DFT results

An In atom (bonded to 4 O; 3.96 Å from the defect) at an O vacancy holding one H (charge -1; as H on metal; the missing O was bonded to 2 Ga and 1 Zn; nearest metals Zn at 1.5 Å, Ga at 1.7 Å, Ga at 2.1 Å, In at 3.3 Å and In at 3.8 Å) in low-density a-InGaZnO4 model with ρ = 5.24 g·cm⁻³ was studied in r2SCAN meta-GGA (remark: such values missed their lab check, which had only other elements; a learned potential made the glass; metals trap two of the electrons, and in HSE06 such forms are almost never as stable as charge +1), where its ¹¹⁵In quadrupolar coupling constant C_Q equals 354 MHz and its electric field gradient asymmetry parameter equals 0.62.